Calculated properties

| Compound | Space group | System | Method | Remark | Result |
|---|---|---|---|---|---|
| bare (0001) face of ruthenium | - | reaction HfCp(NMe2)3 → C11H22HfN3* + H* (by C-H scission; HfCp(NMe2)3 = (cyclopentadienyl)tris(dimethylamido)hafnium) at a full inhibitor layer of butanethiol (bound by BuSH → C4H9S* + ½ H2; 5.7 per nm²), 1.57 nm² cell, gas at 10 Pa | transition-state theory on optB88-vdW//r2SCAN+rVV10 | not checked against measurements; a surface atom is drawn up, over an unknown barrier; from a constrained structure, not a true saddle; the final products' energy is unknown; the inhibitors move aside, over an unknown barrier; with estimated vibrations | log₁₀ of the net reaction rate per surface site (s⁻¹) at 150 °C, side reactions ignored -66.7; log₁₀ of the net reaction rate per surface site (s⁻¹) at 250 °C, side reactions ignored -55.3; log₁₀ of the net reaction rate per surface site (s⁻¹) at 350 °C, side reactions ignored -47.5 |
| reaction SiCl₂N(CH₃)₂* → N(CH₃)₂* + SiCl₂* on Si-terminated IrSi(011) (axes b < a < c) | - | - | r2SCAN+rVV10//rev-vdW-DF2 | the same calculation in rev-vdW-DF2 missed its lab check | Ea from the adsorbed reactant 0.57 eV |
| wurtzite ZnO | P63mc | N on O's site, charge +1, spin 1, about C1 symmetry, nucleus: Zn with 3 O at 1.93 to 1.96 Å and 1 N at 2.01 Å, 2.01 Å from the atom with the most spin, mean of 2 alike | hybrid DFT (HSE06) | this charge is never the stable one; the isotropic part lacks core polarization | smallest-magnitude principal value of the ⁶⁷Zn hyperfine tensor -13.4 MHz; intermediate-magnitude principal value of the ⁶⁷Zn hyperfine tensor -19.5 MHz; ⁶⁷Zn principal hyperfine coupling constant (largest in magnitude) -21.4 MHz |
| Sn in place of one Si atom 4.4 Å below the Co/Si-terminated CoSi(100) surface | - | - | BEEF-vdW on rescaled rev-vdW-DF2 geometries | the same calculation in rev-vdW-DF2 missed its lab check on pure metals; the clean slab may be magnetic | E_f(Sn_Si) with μ_Sn from solid α-Sn and μ_Si from solid Si 2.55 eV |
| Al7BN8 | Cm | interstitial O, an ordered alloy | DFT (r2SCAN) | - | net atomic charge of O from Bader analysis, defect charge state -2 -1.81 e |
| zinc-blende GeSi | F4̄3m, cubic | Feᵢ, an ordered alloy, charge +1, spin 3/2, about C3v symmetry, nucleus: Si with 4 Ge at 2.40 Å, 4.58 Å from the atom with the most spin, mean of 6 alike | hybrid DFT (HSE06) | - | site spin magnetisation (Voronoi-cell integration) 0.004 electrons; p-orbital spin population in the atom's PAW sphere 0.001 electrons |
| 6-atom cobalt nucleus on the clean RuO₂(110) surface | - | - | DFT (PBEsol) | the slab's magnetism may be an artefact; the same calculation in r2SCAN+rVV10 missed its lab check; reactions weren't searched for, so a lower one may exist | energy of a surface-bond-breaking form relative to the ground-state intact form -0.03 eV |
| underdense amorphous InGaZnO₄ of density 5.53 g/cm³ | - | O atom (neighbours Ga at 1.82 Å (which has 4 O), Zn at 2.02 Å (5 O), In at 2.08 Å (5 O); 2.38 Å from the defect) at an O vacancy (charge +2; the missing O was bonded to 1 In and 2 Ga; nearest metals In at 2.3 Å, Ga at 2.5 Å, Zn at 2.9 Å, Ga at 3.1 Å and Ga at 3.5 Å) | LAK on r2SCAN geometries | such values missed their lab check; a learned potential made the glass | ¹⁷O quadrupolar coupling constant C_Q 5.28 MHz; EFG asymmetry parameter η 0.42 |
| gas-phase dissociation SiMe3(acac) → SiMe2(acac) + CH3 | - | acac: acetylacetonato | ωB97M-V//ωB97X-D3(BJ) | not checked against measurements | BDE at 0 K 1.87 eV |
| gas-phase reaction SiEt(OMe)3 → SiH(OMe)3 + C2H4 | - | - | CCSD(T)//PBE0-D3(BJ) | not checked against measurements | ΔH(298 K) of reaction 131.1 kJ/mol |
| amorphous mixed oxide of indium, gallium and zinc in the atomic proportions 2:1:1 | - | O atom (bonded to 3 In and 1 Ga; 2.47 Å from the defect) at interstitial H (charge -1; as a hydroxyl; nearest metals Zn at 2.4 Å, Zn at 2.5 Å, In at 2.6 Å, In at 2.8 Å and In at 3.0 Å) | LAK on r2SCAN geometries | such values missed their lab check; a learned potential made the glass; metals trap two of the electrons, and in HSE06 such forms are almost never as stable as charge +1 | ¹⁷O quadrupolar coupling constant C_Q 3.06 MHz |
| Ti | P6₃/mmc, hexagonal | vacancy-trapped boron, vacancies in equilibrium, under 1 bar each of B2H6 and H2, if no compound forms | PBEsol on rescaled r2SCAN geometries | not checked against measurements; beyond the dilute limit, so only a formal value | log₁₀ solubility of B (B/host atomic ratio) at 100 °C -0.5; log₁₀ solubility of B (B/host atomic ratio) at 400 °C 2.5; log₁₀ solubility of B (B/host atomic ratio) at 800 °C 4.1 |